First-principles data

diamond-cubic germanium in Fd-3m, hydrogen-carbon pair (H<sub>i</sub>–C<sub>Ge</sub>), at the measured lattice, charge -1, C3v symmetry, local vibrational mode: the 2nd highest of 4, a bend or wag of H across its bond to C, 2-fold degenerate
functional: r²SCAN
fractional contribution of the defect's hydrogen atom to the kinetic energy of the mode: 0.96
fractional contribution of the defect's carbon atom to the kinetic energy of the mode: 0.04

diamond cubic silicon in Fd-3m, hydrogen-carbon pair (H<sub>i</sub>–C<sub>i</sub>), charge -1, C1 symmetry, local vibrational mode: the 2nd highest of 6, a bend or wag of H across its bond to C
functional: r²SCAN
fractional contribution of the defect's hydrogen atom to the kinetic energy of the mode: 0.89
fractional contribution of the defect's carbon atom to the kinetic energy of the mode: 0.10
angle between ⟨110⟩ and the displacement of the defect H atom: 13 degrees

4H-silicon carbide, chlorine-carbon pair (Cl<sub>C</sub>–C<sub>Si</sub>), 4H polytype, charge +3, Cs symmetry, local vibrational mode: the highest of 4
functional: r²SCAN
remark: may lie within the host's longitudinal optical band
fractional contribution of the defect's carbon atom to the kinetic energy of the mode: 0.51
fractional contribution to the mode kinetic energy from one C neighbor 1.52 Å from the defect's C: 0.14
fractional contribution to the mode kinetic energy from one C neighbor 1.53 Å from the defect's C: 0.12
fractional contribution to the mode kinetic energy from one C neighbor 1.54 Å from the defect's C: 0.06
vibration angle of the defect's C atom with respect to the c-axis: 86 degrees

monoclinic zirconium dioxide in P2<sub>1</sub>/c, hydrogen-niobium pair (H<sub>i</sub>–Nb<sub>Zr</sub>), charge 0, C1 symmetry, local vibrational mode: the highest of 3, mainly a stretch of Nb-H
functional: r²SCAN
fractional contribution of the defect's hydrogen atom to the kinetic energy of the mode: 0.99